When pseudomorphic Fe on monolayer h-BN (2 ML) is calculated with r2SCAN+rVV10, the Φ is 5.20 eV, the shortest distance between the first layer and substrate N atoms is 2.17 Å, the Bader charge per atom in the first layer is 0.15 e, the magnitude of the Hirshfeld spin moment per top-layer atom is 2.85 μB and the top-layer d-band centroid relative to the Fermi energy is -1.11 eV.
When the N–vacancy complex (N_O–V_La) in A-La2O3 (charge +1, spin 1/2, on the O site with 4 La at a mean 2.39 Å, about C1 symmetry, nucleus: O with 1 N at 1.36 Å and 3 La at 2.59 to 2.67 Å, 1.36 Å from the atom with the most spin) is calculated with r2SCAN on HSE06 geometries (remark: in a test radical the isotropic part was over 25% off the all-electron value), the isotropic ¹⁷O HFCC is -27.3 MHz and the ¹⁷O axial hyperfine parameter b with A∥ = a + 2b is -28.7 MHz.
We ran r2SCAN ΔSCF on r2SCAN+rVV10 geometries on an O atom (bonded to H and C, and to Hf of the surface; donating an H bond to O) of intact adsorbed hexafluoroacetylacetone (enol) on amorphous HfO2 surface with OH at an areal density of 6.7 nm⁻² (areal coverage of 0.84 per square nanometer) (remark: not checked against measurements; one small patch, and a learned potential made the glass; at best metastable, as a reacted form is lower; a bond of the surface opens) and found that its core-level O 1s binding-energy shift (relative to O bonded to H and C in gaseous Hhfac) is -2.32 eV, its initial-state part of the O 1s shift (relative to O bonded to H and C in gaseous Hhfac) is -1.07 eV and its final-state (screening) part of the O 1s shift (relative to O bonded to H and C in gaseous Hhfac) is -1.25 eV.
We ran r2SCAN + T-matrix and Boltzmann transport on O on N's site in BN (F-43m) (charge +1, no free-carrier scattering) (remark: this method missed its lab check on dopants that give free carriers; the defect's scattering is probably a little low) and found that its phononic thermal conductivity at room temperature with 1 × 10¹⁷ defects per cubic centimeter is 814 W/(m·K), its lattice thermal conductivity at room temperature for a defect concentration of 1 × 10¹⁸ cm⁻³ is 811 W/(m·K), its κ_L at room temperature with 1 × 10¹⁹ defects/cm³ is 786 W/(m·K), its lattice thermal conductivity at room temperature for a defect concentration of 1 × 10²⁰ cm⁻³ is 639 W/(m·K) and its lattice thermal conductivity at room temperature for a defect concentration of 1 × 10²¹ cm⁻³ is 370 W/(m·K).
We ran LAK on r2SCAN geometries on an O atom (bonded to 3 In and 1 Ga; 3.69 Å from the defect) at interstitial H (charge +1; as a hydroxyl; nearest metals Ga at 2.5 Å, In at 2.6 Å, In at 2.7 Å, In at 2.9 Å and Ga at 2.9 Å) in non-crystalline InGaZnO4 (remark: such values missed their lab check; a learned potential made the glass; includes a lasting rearrangement of the glass) and found that its ¹⁷O quadrupole coupling C_Q (eQV_zz/h) is 2.54 MHz.
We ran ωB97M-V/SMD//B3LYP-D4 on the second transition state for Ge–Si bond breaking in SiGe wet etching by aqueous HF with H3O⁺ (cluster model GeH2(SiH3)-SiH3) (3 further explicit waters, etchant at 1 mol/L, its parts already together, direct path with no adduct; at this point: H transfer) and found that its Ge-Si Wiberg bond order (bond to the leaving group) is 0.04, its IAO partial charge of the central Ge is 0.69 e and its net atomic charge of the leaving Si from IAO population analysis is -0.30 e.
When a reaction intermediate for the protolytic cleavage AlCl3 + N2H4 → Al(NH2NH)Cl2 + HCl (gas phase) (singlet, whose only reacting bonds are the old H-N and the new Al-N, off the path) is calculated with ωB97M-V//ωB97X-D3(BJ) (remark: not checked against measurements), the enthalpy at 298 K with respect to the infinitely separated reactants is 6.2 kJ mol⁻¹.
We ran r2SCAN on HSE06 geometries on the C–O complex (C_Si–O_N) in β-Si3N4 (#176) (charge 0, spin 1/2, on the N site with 3 Si at a mean 1.73 Å, about Cs symmetry, nucleus: Si with 4 N at 1.72 to 1.77 Å, 2.79 Å from the atom with the most spin, mean of 2 alike) and found that its atomic spin population (Voronoi partitioning) is 0.013 electrons.
We ran CCSD(T)//ωB97X-D3(BJ) on the gas-phase ion-pair formation e⁻ + Sb(iPr)Cl2 → SbCl2⁻ + iPr⁺ + e⁻ (remark: not checked against measurements; a ground state's spin is unsure) and found that its reaction threshold energy from thermochemistry at 0 K is 7.86 eV.
When polar o-HfO2 with 3.12% of the cations replaced by Ba and 1.56% of the O sites left vacant as compensation ((001)-oriented film at +1% epitaxial strain, biaxial, one Hf31BaO63 special quasirandom structure, uniform switching through the Pbcm phase, oxygen ions passing through the cation planes) is calculated with LDA (remark: the same calculation in r2SCAN+rVV10 missed its lab check; real films switch at far lower fields), the intrinsic switching field from the maximum slope of the energy path, forward is 19.4 MV/cm and the homogeneous-switching coercive field from the path's steepest slope, backward is 18.3 MV/cm.
We ran r²SCAN on an O atom (bonded to 2 Ga and 1 Zn; 3.53 Å from the defect) at interstitial H (charge +1; as a hydroxyl; nearest metals Ga at 2.4 Å, Zn at 2.5 Å, Zn at 2.6 Å, Ga at 2.8 Å and Zn at 3.1 Å) in amorphous Ga-Zn oxide (Ga:Zn = 1:2) (remark: such values missed their lab check; a learned potential made the glass) and found that its ¹⁷O quadrupole coupling C_Q (eQV_zz/h) is 5.74 MHz and its EFG asymmetry parameter η is 0.45.
We ran r2SCAN+rVV10 on a WS2-on-MoS2-on-WS2 trilayer whose bottom, middle and top layers occupy AbA, BcB and CaC sites (stacking written from the bottom layer up, anion sites capitalized, lattice mismatch fully accommodated by strain) (remark: not checked against measurements) and found that its lattice constant is 3.173 Å, its isotropic in-plane strain imposed on the WS2 layer is -0.02 %, its isotropic in-plane strain imposed on the MoS2 layer is 0.05 %, its areal binding energy per interlayer interface is 22.02 meV/Å^2, its potential step ΔV (upper minus lower vacuum) is -108.5 mV and its P_2D (out of plane, positive upward) is -0.961 pC/m.
When gaseous V(NH2)2⁻ (quintet, anion of: diamidovanadium) is calculated with r2SCAN-D4//ωB97X-D3(BJ) (remark: the triplet is spin-contaminated, so the true gap may differ much; a ground state's spin is unsure; the ion may have a lower form), the quintet-to-triplet electronic energy change is 0.14 eV.
We ran PBEsol on a single Co adatom on one layer of pseudomorphic Mo on Ru(0001) (remark: not checked against measurements; functionals disagree on its spin; the added element's arrangement is assumed) and found that its E_d (hopping, easiest direction) is 0.314 eV.
We ran DLPNO-CCSD(T)/CBS//B3LYP-D4 plus ωB97M-V/SMD solvation on cleavage of the Si–C bond in SiF3-CH3, a molecular model of low-k organosilicate glass, by aqueous HF + H3O⁺ (with 3 extra water molecules treated explicitly, 1 mol L⁻¹ preassembled etchant, via an associative pathway) (remark: this method missed its lab check) and found that its reactant-complex free energy at 25 °C, referenced to the free reactants is 35.3 kJ mol⁻¹, its Gibbs free energy of the first transition state (Si-F bond formation) relative to the separated reactants at 25 °C is 58.6 kJ mol⁻¹, its ΔG(INT) vs. separated reactants (adduct, 25 °C) is 51.6 kJ mol⁻¹, its Gibbs energy of the second transition state relative to the separated reactants (Si-O forms, Si-C breaks and H transfer, 25 °C) is 158.2 kJ/mol and its ΔG of the product complex vs. separated reactants (25 °C) is -45.7 kJ mol⁻¹.
When the gas-phase reaction Pt(CO)3(PH3) → Pt(CO)3 + PH3 is calculated with a collision-limit estimate on CCSD(T)//PBE0-D3(BJ) (remark: not checked against measurements), the upper limit of log10 k∞ (k∞ in s⁻¹) at 200 °C is 11.2, the upper limit of log10 k∞ (k∞ in s⁻¹) at 300 °C is 12.3 and the upper limit of log10 k∞ (k∞ in s⁻¹) at 400 °C is 13.1.